Computed values

- reaction Ru(hfac)2(CO)2* → Ru(hfac)2(CO)* + CO* on Ru(0001) precovered with 5.0 H per nm², 1.59 nm² cell, hfac: hexafluoroacetylacetonate: harmonic transition-state theory on r2SCAN+rVV10//rev-vdW-DF2 (remark: the same calculation in rev-vdW-DF2 missed its lab check on clean surfaces' barriers; the search may have missed a lower arrangement of the layer; may be too fast, as any rise to the separated fragments isn't counted) 200 °C forward rate constant, log10(k/s⁻¹) 9.0, 300 °C forward rate constant, log10(k/s⁻¹) 9.8, 400 °C forward rate constant, log10(k/s⁻¹) 10.4
- cyclo[CH(O)CHCHCHCHCH](ads) → CHCHCHCHCHCHO(ads) on Rh(100): harmonic transition-state theory on r2SCAN+rVV10//rev-vdW-DF2 (remark: the same calculation in rev-vdW-DF2 missed its lab check on barriers) 200 °C forward rate constant, log10(k/s⁻¹) 3.7, 300 °C forward rate constant, log10(k/s⁻¹) 5.3, 400 °C forward rate constant, log10(k/s⁻¹) 6.5, lg(k<sub>rev</sub>/s⁻¹) at 300 °C 1.6
- reaction Ir(EtCp)(chd)* + O* → Ir(cyclo[C(CHCH3)CHCHCHCH])(chd)* + OH* on Ir(211) precovered with 7.7 O per nm², 1.82 nm² cell, chd: 1,3-cyclohexadiene: harmonic transition-state theory on optB88-vdW//rev-vdW-DF2 (remark: the same calculation in rev-vdW-DF2 missed its lab check on clean surfaces' barriers; an adsorbate's ring lies on the surface, and has nearly left its metal; may be too fast, as any rise to the separated fragments isn't counted) log10 of the forward rate constant in s⁻¹ at 200 °C, per site at unit coverages -1.5, log10 of the forward rate constant in s⁻¹ at 300 °C, per site at unit coverages 1.1, log10 of the forward rate constant in s⁻¹ at 400 °C, per site at unit coverages 2.9